{"formula": "λ-WFe2", "xc": "r²SCAN", "ΔE_f [eV atom⁻¹]": 0.1}
{"formula": "Sc1 Se2", "sg": "C2/m", "xc": "r²SCAN", "ΔE_f [eV atom⁻¹]": -1.6}
{"formula": "Ba2Si3O8 (dibarium trisilicate)", "sg": "P21/c", "xc": "r2SCAN0", "ΔE_f [eV atom⁻¹]": -3.3, "observed": "formation enthalpy -965.4 kcal/mol (298 K)"}
{"formula": "Cs1 P1 Pb1 S4", "sg": "Pnma", "xc": "r2SCAN+rVV10", "ΔE_f [eV atom⁻¹]": -0.9}
{"formula": "Mg4 O10 Ti3", "sg": "Pbca", "xc": "HSE06", "ΔE_f [eV atom⁻¹]": -3.0}
{"formula": "As8S3", "sg": "R-3m", "xc": "r2SCAN+D4", "ΔE_f [eV atom⁻¹]": 0.0}
{"formula": "K2CuF4 (potassium tetrafluorocuprate(II))", "sg": "Cmce", "xc": "r2SCAN+U", "ΔE_f [eV atom⁻¹]": -2.6}
{"formula": "Ag2 Mg1 S4 Si1", "sg": "Pc", "xc": "r2SCANh", "ΔE_f [eV atom⁻¹]": -0.8}
{"formula": "Co3 Li4 Nb2 O16 Ti3", "sg": "Cm", "xc": "r2SCAN+U", "ΔE_f [eV atom⁻¹]": -2.6}
{"formula": "rock-salt YBi", "sg": "Fm-3m", "xc": "r²SCAN", "ΔE_f [eV atom⁻¹]": -1.1, "observed": "formation enthalpy -44 kcal/mol (NaCl type)"}
{"formula": "calcite-type nitrate of soda", "xc": "rev-vdW-DF2", "ΔE_f [eV atom⁻¹]": -1.0, "observed": "formation enthalpy -467.58 kJ/mol (single crystal, 298.15 K)"}
{"formula": "Ga2Te3 (gallium sesquitelluride)", "sg": "Cc", "xc": "vdW-DF-cx", "ΔE_f [eV atom⁻¹]": -0.3, "observed": "Ga2Te3 (F-43m): formation enthalpy -199 kJ/mol (298 K, calorimetry)"}
{"formula": "As1 Br6 Cs2 Na1", "sg": "Fm-3m", "xc": "r2SCAN+rVV10", "ΔE_f [eV atom⁻¹]": -1.4}
{"formula": "Na2BaF4", "sg": "Pnma", "case": "no spin", "xc": "r²SCAN", "ΔE_f [eV atom⁻¹]": -3.4}
{"formula": "Ni3 Rh1 Y2", "sg": "R-3m", "xc": "r²SCAN", "ΔE_f [eV atom⁻¹]": -0.5}
{"formula": "Ca1 Hg1 Mg1", "sg": "Pnma", "xc": "r²SCAN", "ΔE_f [eV atom⁻¹]": -0.5}
{"formula": "Co2 In3", "sg": "P-3m1", "case": "treated as non-magnetic", "xc": "r²SCAN", "ΔE_f [eV atom⁻¹]": 0.1}
{"formula": "Br4 Cl1 Ta1", "sg": "P-1", "xc": "r²SCAN", "ΔE_f [eV atom⁻¹]": -1.2}
{"formula": "Cd1 Cu2 Ge1 Se2 Te2", "sg": "C2", "xc": "r2SCAN+rVV10", "ΔE_f [eV atom⁻¹]": -0.3}
{"formula": "Lu2In", "sg": "P63/mmc", "xc": "r²SCAN", "ΔE_f [eV atom⁻¹]": -0.4}
{"formula": "Nb3 S6 Se2 W1", "sg": "Imm2", "xc": "rev-vdW-DF2", "ΔE_f [eV atom⁻¹]": -1.0}
{"formula": "Hf1 N1 Y1", "sg": "P-6m2", "xc": "r²SCAN", "ΔE_f [eV atom⁻¹]": -1.1}
{"formula": "Pr4 Se1 Te3", "sg": "R-3m", "xc": "r2SCAN+rVV10", "ΔE_f [eV atom⁻¹]": -1.8}
{"formula": "N1 Sb1 Zr3", "sg": "Cmcm", "xc": "r²SCAN", "ΔE_f [eV atom⁻¹]": -1.2}